DFT results

At the r2SCAN level, a substitutional Au impurity at the Zn site (Au_Zn) in tetragonal MgAgZn2 (space group No. 139) (1 in 16) shows a mean distance from the doped site to its 12 nearest neighbours of 2.847 Å and a change in volume per atom of 0.522 %.
At the BEEF-vdW level, a neutral N-site vacancy (V_N) (site 4 of 7) in monoclinic Hf2Zr4TiN7 (space group No. 8) (42-atom cell) shows a density of states within about 0.4 eV of the Fermi level of 0.360 states/eV per atom.